| Formula | Symmetry | Case | Theory | Remark | Result | expt. |
|---|---|---|---|---|---|---|
| tetragonal Pt2Sn | I4/mmm | Pd dopant on a Pt site, 1 in 16 | r2SCAN meta-GGA | - | D(E) averaged from about 0.4 eV below to about 0.4 eV above EF 0.337 states/eV per atom | - |
| orthorhombic YCuHf2N4 | Cmcm | - | r2SCAN meta-GGA | - | average electron effective mass 0.55 mₑ | - |
| trigonal Ta3Si5C8 | P3m1 | N dopant on a C site (site 3 of 8), 12.5% N | DFT (PBEsol) | - | D(E) averaged from about 0.4 eV below to about 0.4 eV above EF 0.341 states/eV per atom | - |
| monoclinic Y2O3 | C2/m | - | r2SCAN+rVV10 | doubtful: it includes the strain energy of another functional's geometry | formation energy from the elements -3.96 eV per atom | Y2O3 (cubic, Ia-3): formation enthalpy = -1905 kJ/mol (298 K) |
| triclinic Cd3Tl2Sb3 | P-1 | - | HSE06 hybrid DFT | - | theoretical width of the largest electronic gap close to EF 0.391 eV; theoretical gap between the highest occupied and lowest unoccupied levels 0.391 eV | - |
| TeAsI | P21/m | sheet, 4 layers | HSE06+D3 | - | average nearest-neighbor distance ⟨dNN⟩ 2.800 Å; vertical height h between the lowest and highest atoms 24.65 Å; average layer-to-layer distance 6.951 Å | - |
| tetragonal Mg4PtCu | I422 | - | optB88-vdW | doubtful: it includes the strain energy of another functional's geometry | formation energy from the elements -0.41 eV per atom | - |
| GaAl4N5 | Immm | (001) surface, 14.4 Å film | LAK | - | electron affinity χ 3.08 eV | - |
| Mg14YSn | P-6m2 | neutral Mg vacancy (next to 12 Mg), 32-atom cell, from the pure elements | optB88-vdW | doubtful: it includes the strain energy of another functional's geometry | formation enthalpy 0.94 eV | - |
| monoclinic Y5TiN6 | C2/m | (010) face, 15.1 Å film | PET-MAD-S 1.6 (machine-learned potential) | - | specific surface energy 1.91 J m⁻² | - |
| tetragonal GdOs2Si2 | I4/mmm | - | LDA+U | - | D(E) averaged from about 0.4 eV below to about 0.4 eV above EF 0.559 states/eV per atom; degree of spin polarisation around EF -3.28 %; maximum atom-resolved spin moment 6.915 μB | - |
| tetragonal HfRhNiZn | I-4m2 | (100) face, 8.1 Å film | TASK | - | D(E) averaged from about 0.2 eV below to about 0.2 eV above EF 0.530 states/eV per atom | - |